Computed values

formula	space group	functional	result
Ag3NpO4	Fmmm	sX-LDA	maximum local spin moment 2.779 μB
trigonal Pb3Zn3Se4Te2	P3m1	DFT (r2SCAN)	electron effective mass m* 0.69 m_0
Fe5Sn	P4/mmm	MS1	E_form 0.1 eV per atom
monoclinic V3ZrS3Se5	Cm	r2SCAN+D3(BJ)	magnetic moment 0.3 μB/atom